| formula | symmetry | system | method | remark | result |
|---|---|---|---|---|---|
| monoclinic HfO₂ | No. 14 | Sn replacing Hf next to a Cu interstitial defect, charge 0, spin 1/2, about C1 symmetry, nucleus: Hf with 7 O at 2.02 to 2.26 Å, 3.91 Å from the atom with the most spin | HSE | hardly checked against measurements for such a metal; this charge is never the stable one; the isotropic part lacks core polarization | smallest-magnitude principal value of the ¹⁷⁷Hf hyperfine tensor 6.59 MHz; principal component of A(¹⁷⁷Hf) with the second-largest magnitude 6.93 MHz; ¹⁷⁷Hf principal hyperfine coupling constant (largest in magnitude) 9.38 MHz |
| InGaZnO4 | - | recoiling O atom, layered, Ga/Zn-ordered structure, axes b < a < c, bonded to 1 Ga and 3 In, 182-atom cell at 0 K, kicked along [-0.93 1 -0.13], 51° from pointing at a bonded neighbour, on a line that passes 0.7 Å from the O atom 3.3 Å ahead, one trajectory after a recoil of 20.6 eV | r2SCAN molecular dynamics | - | final PKA distance d_final from its starting site 5.2 angstrom |
| RuSi | Pm-3m | in shear on (001) along [100], other stresses relaxed | r²SCAN | past the first instability in r2SCAN | true shear stress τ at γ = 35% 24.4 GPa |
| Ti(N(CH3)2)3Cp adsorbed on Si-terminated C54-TiSi2(111) precovered with 8.8 Si per nm² | - | slab area 1.82 × 10⁻¹⁴ cm² per cell | optB88-vdW//rev-vdW-DF2 | the same calculation in rev-vdW-DF2 missed its lab check on clean surfaces; the search may have missed a lower arrangement of the layer | formation energy relative to gas-phase Ti(N(CH₃)₂)3Cp -1.59 eV; E_ads − E_ads(clean surface), positive if weaker -0.21 eV |
| Al(C2H5)2Cp adsorbed on Al-terminated Ni2Al3(10-11) | - | - | rev-vdW-DF2 | an adsorbate's ring lies on the surface, and has nearly left its metal; some starts fell apart, so it may be short-lived | adsorption zero-point energy difference, adsorbed minus free state -0.07 eV; sum of net atomic Bader charges over the adsorbate -1.84 e; ΔΦ_ads at an area of 1.93 nm² per adsorbate -0.07 eV; highest harmonic wavenumber of the adsorbate 3097 cm-1 |
| SiO₂ (amorphous, OH coverage 4.1 nm⁻²) | - | reaction (O)2Ta(NMe2)3* + H2O → (O)2Ta(NMe2)2(OH)* + HNMe2 (co-reactant's ligand exchange; following O-H* + Ta(NMe2)5 → O-Ta(NMe2)4* + HNMe2 and then O-H* + O-Ta(NMe2)4* → (O)2Ta(NMe2)3* + HNMe2; the grafted Ta is bonded to two O of the surface), simulation box cross-sectional area: 1.45 nm2 | HSE06-D3(BJ)//r2SCAN+rVV10 | r2SCAN+rVV10 missed its lab check on barriers; a higher saddle may lie on the way; one patch of a glass that a learned potential made | transition-state energy above the adsorbed reactants 0.63 eV; barrier height measured from the separated reactants -0.13 eV; transition-state energy relative to the adsorbed products 1.14 eV; effective barrier with desorption included (largest climb from any state to a later one along the reaction path) 0.96 eV |
| clean (1̄11) face of ZrO₂ in the monoclinic phase | - | C atom (bonded to 2 C and F) of intact adsorbed hexafluorobutadiene, coverage 0.75 × 10¹⁴ cm⁻² | PBEsol ΔSCF on r2SCAN+rVV10 geometries | its lab check passed, but had no case like this; at best metastable, as a reacted form is lower | C 1s core ionization energy (relative to the vacuum level of the surface with no adsorbate, calibrated using one experimental peak) 292.16 eV |
| the gas-phase oxidative addition Ru(CO)3 + SiHCl3 → RuH(SiCl3)(CO)3 | - | - | r2SCAN-D4//ωB97X-D3(BJ) | the same calculation in ωB97M-V missed its lab check on transition metals' reaction enthalpies | enthalpy change of the reaction at 298 K -184.4 kJ/mol |
| CH₃N(CH)CH₃ adsorbed on θ-CuAl₂(101) (Al/Cu-terminated) | - | - | r2SCAN+rVV10//rev-vdW-DF2 | the same calculation in rev-vdW-DF2 missed its lab check | reaction energy to form it from the gases CH₄, NH₃ and H₂ 3.19 eV |
| bare anatase TiO2(101) | - | Cl atom (bonded to Ti) of intact adsorbed TiCl4, coverage 0.86 per nm² | r2SCAN ΔSCF on r2SCAN+rVV10 geometries | not checked against measurements | Cl 2p3/2 XPS chemical shift referenced to the Cl atom bonded to Ti in the free TiCl₄ molecule -2.65 eV; Cl 2p3/2 BE shift, initial-state part (reference: Cl bonded to Ti in gas-phase TiCl₄) -1.14 eV; screening contribution to the Cl 2p3/2 binding energy shift with respect to Cl bound to Ti in gaseous TiCl₄ -1.51 eV |
| ZrCl4 adsorbed on GaN(0001), with three F for every four top Ga atoms | - | coverage 0.95 per nm², intact | r2SCAN+rVV10 | the slab has an unscreened polarization field; a bond of the surface opens | adsorbate charge state from Bader charge analysis (net charge, electron gain negative) 0.28 e; VL shift upon adsorption -0.09 eV |
| the reaction CH3CHCHC* → CH2CHCHC* + H* on Ir(100) | - | - | harmonic transition-state theory on RPBE//rev-vdW-DF2 | - | decadic logarithm of the forward rate coefficient in s⁻¹ at 200 °C 6.1; decadic logarithm of the forward rate coefficient in s⁻¹ at 300 °C 7.2; decadic logarithm of the forward rate coefficient in s⁻¹ at 400 °C 8.0; base-10 logarithm of the per-site reverse rate constant in s⁻¹ at 300 °C and unit coverages 6.1 |
| 6-layer stack of BN in Ab Bc Ca Bc Ca Bc stacking | - | stacking notation starts at the bottom, capitals mark anions | r2SCAN+rVV10 | not checked against measurements | layer-resolved CBM weight (layer 5, numbered bottom to top) 11 %; layer-resolved CBM weight (layer 6, numbered bottom to top) 1 % |
| a 4-atom Zn cluster on bare wurtzite ZnO(10-10) | - | lowest form found, unreacted with the surface | HSE06+D3(BJ)//r2SCAN+rVV10 | the same calculation in r2SCAN+rVV10 missed its lab check | binding energy per atom relative to isolated adatoms (positive = bound) 0.01 eV; E_bind per atom, free-atom reference (positive = stable) 0.94 eV; energy cost of dividing into two surface-bound clusters with 2 and 2 atoms 0.29 eV |
| product complex of the gas-phase ligand exchange Ni(dmap)2 + AlH3 → NiH(dmap) + AlH2(dmap) | - | singlet; dmap: 1-dimethylamino-2-propoxide | ωB97M-V//ωB97X-D3(BJ) | not checked against measurements; spin-contaminated | H − H(separated reactants) at 298 K -289.2 kJ/mol |
| hydrogen-terminated silicon (100)-(2×1) with one hydrogen atom at each end of every dimer | - | band of the symmetric Si-O stretch of O bonded to C and Si (mixed with the skeletal bend at CH bonded to two C; the lower in wavenumber of 2 such; one mode per cell) at the reacting site after the step Si-H* + SiPh(OMe)3 → Si-SiPh(OMe)2* + MeOH, computational cell 1.2 nm² in area | rev-vdW-DF2 | the product may have lower forms | d_avg of the bonds involved in the stretching mode 1.658 angstrom |
| regular La-O bond near the a-La₂O₃/a-HfO₂ interface | - | 0.9 Å into the amorphous HfO2 from interface 1, total charge 0, reaction: La-O + H2 → La-H + H-O | r2SCAN+rVV10 | one path at one site in one model; the H2 is bound to the site; not checked against measurements | initial-state energy relative to the isolated neutral site and gas-phase H₂ 1.08 eV; apparent activation energy relative to the separated neutral site and gas-phase H₂ 1.53 eV; final-state energy relative to the isolated neutral site and gas-phase H₂ 1.23 eV |
| H adsorbed at the Ni termination of δ-Ni₂Si(100) (b < a < c axis convention) in the presence of 5.7 pre-adsorbed CO per nm² | - | slab area 1.05 × 10⁻¹⁴ cm² per cell | rev-vdW-DF2 | this method missed its lab check on clean surfaces | energy of formation from H₂(g) -0.16 eV; E_ads − E_ads(clean surface), positive if weaker 0.11 eV |
| Ge(100)-(2×1), with one OH and one H on each dimer, and every OH on the same side of the row | - | band of the rock of CH3 bonded to N (the 2nd highest in wavenumber of 3 such; 3 modes per cell) at the reacting site after the step O-H* + Hf(NMe2)4 → O-Hf(NMe2)3* + HNMe2, 1.3 nm² cell | GGA-PBEsol | not checked against measurements; another conformer than in r2SCAN+rVV10; the product may have lower forms | integrated IR absorption intensity per cell, polarised along the surface normal 2.4 km/mol |
| 3C-SiC | - | Li replacing Si, charge state -1, 2 unpaired electrons, free-carrier scattering neglected, defect concentration 1 × 10²⁰ cm⁻³ | HSE06 (partly with r2SCAN force constants) + T-matrix and Boltzmann transport | the same calculation in r2SCAN missed its lab check on dopants that give free carriers; the defect's scattering is probably a little low; leaves out scattering by the defect's spin or reorientation; may not be converged in the phonon mesh; rough, as its electronic state depends on the k-points | lattice thermal conductivity at room temperature with defect scattering from force-constant changes only 222 W/m·K |
| cubic OsAl intermetallic | No. 221 | freestanding nanowire (growth direction [100], diameter 1.17 nm), wire stoichiometry Al₁₂Os₁₂, 24 atoms in the 1D unit cell | r²SCAN | not checked against measurements; magnetic here, unlike the bulk, perhaps spuriously | energy per atom relative to the bulk crystal at 0 K 0.833 eV/atom; excess energy per unit nominal surface area at 0 K 2.90 J m-2 |
| single O vacancy near where noncrystalline Al₂O₃ meets the (112̄0) face of ZnO | - | site with bonds to 3 Al in the amorphous Al₂O₃ layer, 4.2 Å from interface 1, EF at the top of the ZnO valence band, with respect to O₂ molecules | HISS | one site in one model; a lower structure may be missing; not checked against measurements | ΔEf, charge state +2 -3.19 eV |
| Al(CH₃)₃ adsorbed on a RuAl(100) slab, Al-terminated and precovered with 3.1 Cp per nm² | - | slab area 1.61 × 10⁻¹⁴ cm² per cell | r2SCAN+rVV10//rev-vdW-DF2 | the same calculation in rev-vdW-DF2 missed its lab check on clean surfaces; the clean surface's cell may differ in width; it binds differently on the clean surface | E_ads − E_ads(clean surface), positive if weaker 0.98 eV |
| IrF₆ adsorbed on Si-terminated IrSi(011) (axes b < a < c) precovered with 7.6 Cl per nm² | - | slab area 1.57 × 10⁻¹⁴ cm² per cell | r2SCAN+rVV10//rev-vdW-DF2 | the same calculation in rev-vdW-DF2 missed its lab check on clean surfaces; it may split as it lands | E_ads − E_ads(clean surface), positive if weaker 2.13 eV |